Computed values

Task: estimate the rVV10 result for C20H13Br2Sb (P-1) (remark: doubtful: it relaxed to a cell whose proportions differ from the given one's by over 8%).
Answer: E_f -0.02 eV atom⁻¹

Q: What does DFT (LDA) give for MgSn5Se6 (C2/m) (remark: doubtful: it includes the strain energy of another functional's geometry)?
A: The E_f is -0.53 eV atom⁻¹.